Simulation summary

formula; space group; system; theory; remark; result
CoAg2Al2; No. 166; spins ferromagnetic; GGA-PBE; -; "density of electronic states g(E) within roughly 0.4 eV on either side of the Fermi level 0.533 states/eV per atom; spin polarisation near the Fermi level -18.81 %; largest atomic spin magnetic moment 0.572 Bohr magnetons"
Pb6C5Ge; No. 8; -; revTPSS; -; density of electronic states g(E) within roughly 0.4 eV on either side of the Fermi level 0.143 states/eV per atom
Pd8In3Sn; No. 187; at 4 GPa; GGA-PBE; -; density of electronic states g(E) within roughly 0.4 eV on either side of the Fermi level 0.387 states/eV per atom
Co3Pt2Si10; No. 139; on the lattice of Co3Ni2Si10; LDA (VWN); -; density of electronic states g(E) within roughly 0.4 eV on either side of the Fermi level 0.211 states/eV per atom
Nb3AsP2; No. 8; -; LAK; -; density of electronic states g(E) within roughly 0.4 eV on either side of the Fermi level 0.222 states/eV per atom
Ba4Bi3; No. 220; +1.5% biaxial strain in the (111) plane, other dimensions held; GGA-PBEsol; doubtful; density of electronic states g(E) within roughly 0.4 eV on either side of the Fermi level 0.626 states/eV per atom
Sn (elemental tin); No. 74; -; GGA-PBE; -; density of electronic states g(E) within roughly 0.4 eV on either side of the Fermi level 0.515 states/eV per atom
Cu2NiO3; P42/mmc; -1.2% uniaxial strain along [110]; MS2; -; density of electronic states g(E) within roughly 0.4 eV on either side of the Fermi level 0.618 states/eV per atom
Hf2ZrNbO8; No. 25; +2.4% biaxial strain in the (010) plane; LDA; doubtful; density of electronic states g(E) within roughly 0.4 eV on either side of the Fermi level 0.256 states/eV per atom
NbW2MoSi8; P2/m; +2.25% biaxial strain in the (010) plane; LDA; -; "density of electronic states g(E) within roughly 0.4 eV on either side of the Fermi level 0.215 states/eV per atom; mean in-plane stress σ∥ (positive = tensile) 8.967 GPa"
W2Re2S5Se3; P3m1; -; PBE+D3(BJ); -; "density of electronic states g(E) within roughly 0.4 eV on either side of the Fermi level 0.425 states/eV per atom; spin polarisation near the Fermi level 16.75 %; largest atomic spin magnetic moment 0.372 Bohr magnetons"
SnGeTe4; Cmc21; +1.5% biaxial strain in the (010) plane; rev-vdW-DF2; -; density of electronic states g(E) within roughly 0.4 eV on either side of the Fermi level 0.460 states/eV per atom
Sn2NbMo2S10; No. 164; -; LDA; -; density of electronic states g(E) within roughly 0.4 eV on either side of the Fermi level 0.421 states/eV per atom
Fe3SeTe2; P4mm; -; PBE+D3(BJ); -; "density of electronic states g(E) within roughly 0.4 eV on either side of the Fermi level 0.724 states/eV per atom; spin polarisation near the Fermi level 4.93 %; largest atomic spin magnetic moment 2.052 Bohr magnetons"
TaNbVN3; No. 187; P-6m2 order with 14% unlike pairs; GGA-PBEsol; -; density of electronic states g(E) within roughly 0.4 eV on either side of the Fermi level 0.146 states/eV per atom
Ni8Ge3Si; No. 44; at 12 GPa; GGA-PBEsol; -; density of electronic states g(E) within roughly 0.4 eV on either side of the Fermi level 0.499 states/eV per atom